{"compound": "K2NbO6Ta", "space_group": "Imm2", "system": "(010) plane strained biaxially by +1%", "method": "DFT (PBEsol)", "E(ε) − E(0) [meV atom⁻¹]": 2.070, "average in-plane stress (tensile positive) [GPa]": 2.542}
{"compound": "Ga2PSb", "space_group": "R3m", "system": "under uniaxial strain of -2.4% in the [0001] direction", "method": "PET-MAD-S 1.6 (machine-learned potential)", "E(ε) − E(0) [meV atom⁻¹]": 5.278, "uniaxial tensile stress (negative in compression) [GPa]": -2.876}
{"compound": "MgLaCuP2", "space_group": "P3m1", "system": "-2.4% biaxial strain in the (11-20) plane, other dimensions held", "method": "DFT-LDA", "E(ε) − E(0) [meV atom⁻¹]": 15.90, "average in-plane stress (tensile positive) [GPa]": -5.676}
{"compound": "PdPt2Bi2", "space_group": "R-3m", "system": "-1% biaxial strain in the (0001) plane", "method": "SevenNet-0 (machine-learned potential)", "E(ε) − E(0) [meV atom⁻¹]": 1.554, "average in-plane stress (tensile positive) [GPa]": -1.150}